Calculated properties

C10H10F4N2Pt [C2/m]; rVV10; mean F-site bond distance (CN = 5): 2.177 angstrom